Calculated properties

triclinic barium orthotellurate (P-1)
functional: r2SCAN meta-GGA
heat of formation: -2.5 eV/atom

monoclinic VS3 (P2_1/m)
functional: r²SCAN+rVV10
heat of formation: -0.8 eV/atom